Ba4ThHf3O12 [P4/mnc], ion: O, by: vacancy, directions: 3 by HSE06 (on a learned potential's structures, which DFT didn't relax again where its forces were small, with any size correction from that potential's own relaxations, and in HSE06's lattice) (remark: here with no correction for the supercell's size) -> HSE06 migration energy for three-dimensional vacancy-mediated O diffusion 0.99 eV
VAl2O5 [Cmcm] by HSE06 (on a learned potential's structures, which DFT didn't relax again where its forces were small, with any size correction from that potential's own relaxations, and in HSE06's lattice) (remark: here with no correction for the supercell's size) -> HSE06 migration energy for three-dimensional vacancy-mediated O diffusion 1.44 eV
Co3Ba4IO12 [Im-3], ion: O, by: vacancy, directions: 3 by a search for hops corrected in HSE06 (with a learned potential, which alone relaxed some or all structures) (remark: here with no correction for the supercell's size) -> HSE06 migration energy for three-dimensional vacancy-mediated O diffusion 0.21 eV
ULa2O6 [C2/m] by a search for hops corrected in HSE06 (with a learned potential, which alone relaxed some or all structures) (remark: here with no correction for the supercell's size) -> HSE06 migration energy for three-dimensional vacancy-mediated O diffusion 1.35 eV
bixbyite Al2O3, ion: O, by: vacancy, directions: 3 by a search for hops corrected in HSE06 (with a learned potential, which alone relaxed some or all structures) -> HSE06 migration energy for three-dimensional vacancy-mediated O diffusion 0.68 eV
Y7LaO12 [C2/c] by HSE06 (on a learned potential's structures, which DFT didn't relax again where its forces were small, with any size correction from that potential's own relaxations, and in HSE06's lattice) (remark: here with no correction for the supercell's size) -> HSE06 migration energy for three-dimensional vacancy-mediated O diffusion 1.15 eV
CuSr2O3 [Immm] by a search for hops corrected in HSE06 (with a learned potential, which alone relaxed some or all structures) -> HSE06 migration energy for three-dimensional vacancy-mediated O diffusion 2.21 eV
PaBiO4 [I4_1/amd], ion: O, by: vacancy, directions: 3 by a search for hops corrected in HSE06 (with a learned potential, which alone relaxed some or all structures) -> HSE06 migration energy for three-dimensional vacancy-mediated O diffusion 0.54 eV